Simulation summary

formula & space group & system & method & remark & total magnetic moment per cell [μ_B] & max. atomic spin moment ms [μ_B] \\
\hline
Mg3N2 & Ia-3 & Fe substituting for Mg, 1 in 24 & DFT-PBEsol & - & 4.073 & 2.987 \\
In₂AlP₃ & P2₁, #4 & neutral vacant phosphorus site (Va_P) (next to 3 Al and 1 In), 24-atom cell & hybrid DFT (HSE06) & doubtful & 0.000 & 0.000 \\
zinc-blende ZnTe & - & titanium incorporated on the zinc sublattice (Ti_Zn), 1 in 16 & DFT (r2SCAN) & - & 2 & 1.630 \\
K₂NaAg₃C₆N₆ & P-31m, #162 & boron incorporated on the carbon sublattice (B_C), 1 in 12 & DFT-PBEsol & - & 1 & 0.095 \\